- bcc Ti, pressure: 2 GPa: MEAM (force field) enthalpy relative to the P6/mmm phase -123.7 meV atom⁻¹